Simulation summary

Formula & Space group & System & Theory & Result \\
\hline
Hf$_2$VNiSi$_4$ & Pm, #6 & - & LAK & DOS near E$_F$ (about ±0.2 eV) 0.512 states/eV per atom \\
NbMo & Cmmm, #65 & +2.25% shear strain between [010] and [100] & DFT (PBEsol) & DOS near E$_F$ (about ±0.2 eV) 0.611 states/eV per atom; average band velocity magnitude at E$_F$ 7.801 10⁵ m/s; energy relative to the unstrained structure 1.426 meV atom⁻¹; τ$_{shear}$ 1.241 GPa \\
HfVO4 & P-4m2 & - & RPBE & net magnetic moment μ 0.17 μB/atom \\
Ba$_2$ZrTiO$_6$ & P4/mmm, #123 & -1% uniaxial strain along [001] & PET-OMat-S+D3(BJ) (machine-learned potential) & energy relative to the unstrained structure 1.159 meV atom⁻¹; uniaxial stress σ (positive in tension) -2.709 GPa \\